First-principles data

* PtAgC4N4 (Cmcm): PBEsol+SOC electronic density of states near the Fermi level (within about 0.4 eV) 0.303 states/eV per atom
* Hf2InGa (P4/mmm): DFT-LDA (remark: doubtful) mean Fermi speed 4.169 10⁵ m/s
* Mg2SiO4 (Cmc21), +1.2% biaxial strain in the (001) plane: MS0 total energy per atom referenced to zero strain 2.559 meV atom⁻¹, mean in-plane stress (negative in compression) 4.246 GPa
* IrSn2 (Fm-3m): HSE06 hybrid DFT electronic density of states near the Fermi level (within about 0.4 eV) 0.390 states/eV per atom
* t-zirconia, strained +1.5% in shear between [100] and [001]: r2SCAN meta-GGA theoretical minimum direct band gap 4.683 eV; vs experimental value: ZrO2 (tetragonal, P42/nmc): smallest direct gap = 5.87 eV (film, nanostructure, 5 nm layers in Al2O3 nanolaminate, Al2O3 absorption subtracted, optical transmission and reflection)
* FeTaTe3 (P2_1/m): MS-B86bl magnetization M 0.44 Bohr magnetons per atom
* CrCuTe4 (P2/m), on the lattice of CrAuTe4: DFT (PBEsol) electronic density of states near the Fermi level (within about 0.2 eV) 0.389 states/eV per atom, spin polarisation in the vicinity of the Fermi level -31.00 %, maximum local spin moment 2.797 μB
* TiW3S5Te3 (P3m1): HSE06+D3(BJ) elastic stiffness coefficient c33 95.36 GPa, elastic stiffness coefficient c44 27.36 GPa, Poisson's ratio (Hill) 0.252
* TlHF2 (R-3m): DFT-LDA harmonic average of the effective mass of holes over crystal directions 3.180 m_e
* CdV2O6 (cadmium metavanadate) (C2/m), cell parameters taken from ZnV2O6: DFT (PBEsol) one-third of the trace of the high-frequency dielectric tensor 4.899, isotropically averaged refractive index n(λ → ∞) 2.213
* MgCdPt2In2 (P-4m2): r2SCAN+SOC electronic density of states near the Fermi level (within about 0.2 eV) 0.405 states/eV per atom
* Ni2Co3Pd (P-6m2), -1.5% (11-20) biaxial strain: r2SCAN meta-GGA lowest q = 0 optical phonon frequency ν_opt (minus sign if imaginary) 66.64 cm⁻¹